DFT results

| Compound | Symmetry | Case | Theory | Result |
|---|---|---|---|---|
| Ru<sub>2</sub>NiCu<sub>5</sub> | C2/m, monoclinic | at 10 GPa | DFT (r2SCAN) | longest Ni–neighbour distance in the first coordination sphere 2.937 Å; volumetric change -4.354 % |
| PtGe3Ni2Si3 | Amm2 | at 8 GPa | DFT (r2SCAN) | longest Ni–neighbour distance in the first coordination sphere 2.753 Å; volumetric change -6.766 % |
| ordered Sr<sub>0.25</sub>Ca<sub>1.75</sub>Ni | P1, triclinic | +1.5% (100) biaxial strain | DFT (r2SCAN) | longest Ni–neighbour distance in the first coordination sphere 2.326 Å; ε<sub>zz</sub> (z normal to the (100) plane) -0.913 % |
| Ni<sub>2</sub>AgSn<sub>6</sub> | C2/m, monoclinic | -0.75% (001) biaxial strain | DFT (r2SCAN) | longest Ni–neighbour distance in the first coordination sphere 2.826 Å; ε<sub>zz</sub> (z normal to the (001) plane) 0.779 % |
| CoNiZnO<sub>4</sub> | Imma, orthorhombic | at 5 GPa | DFT-PBEsol | longest Ni–neighbour distance in the first coordination sphere 2.004 Å; volumetric change -2.244 % |
| NiPd<sub>7</sub>B<sub>4</sub> | Cm, monoclinic | ε_[001] = -1.6%, uniaxial | DFT (r2SCAN) | longest Ni–neighbour distance in the first coordination sphere 1.991 Å; average transverse strain 0.565 % |
| AlNi | C2/m, monoclinic | -3% (001) biaxial strain | DFT (r2SCAN) | longest Ni–neighbour distance in the first coordination sphere 2.773 Å; ε<sub>zz</sub> (z normal to the (001) plane) 2.292 % |
| Ca<sub>2</sub>NiN<sub>2</sub> | C2/m, monoclinic | ε_[010] = +1%, uniaxial | DFT (r2SCAN) | longest Ni–neighbour distance in the first coordination sphere 1.899 Å |
| MnCoNi<sub>2</sub> | Pmmm, orthorhombic | - | DFT-PBEsol | longest Ni–neighbour distance in the first coordination sphere 2.523 Å |
| Zr<sub>3</sub>Ni<sub>4</sub>Ge<sub>4</sub> | Immm, orthorhombic | - | DFT (r2SCAN) | longest Ni–neighbour distance in the first coordination sphere 2.839 Å |
| MnNi<sub>5</sub>Cu<sub>6</sub> | Immm, orthorhombic | at 6 GPa | DFT (r2SCAN) | longest Ni–neighbour distance in the first coordination sphere 2.525 Å; volumetric change -3.071 % |
| MoIrNi | P2<sub>1</sub>/m, monoclinic | -0.5% (001) biaxial strain | DFT (r2SCAN) | longest Ni–neighbour distance in the first coordination sphere 2.793 Å; ε<sub>zz</sub> (z normal to the (001) plane) 0.496 % |
| Ru2PtPdNi4 | Pmm2 | -2% biaxial strain in the (010) plane | DFT (r2SCAN) | longest Ni–neighbour distance in the first coordination sphere 2.703 Å; ε<sub>zz</sub> (z normal to the (010) plane) 2.425 % |
| NbWRuNi<sub>5</sub> | Pmm2, orthorhombic | -3% (001) biaxial strain | DFT (r2SCAN) | longest Ni–neighbour distance in the first coordination sphere 2.665 Å; ε<sub>zz</sub> (z normal to the (001) plane) 3.640 % |
| Y2Ni8SiGe | Immm | +2% biaxial strain in the (001) plane | DFT (r2SCAN) | longest Ni–neighbour distance in the first coordination sphere 2.936 Å; ε<sub>zz</sub> (z normal to the (001) plane) -1.515 % |
| NiPd<sub>2</sub>Sn<sub>4</sub> | Cm, monoclinic | -4.5% (010) biaxial strain | DFT (r2SCAN) | longest Ni–neighbour distance in the first coordination sphere 2.797 Å; ε<sub>zz</sub> (z normal to the (010) plane) 5.199 % |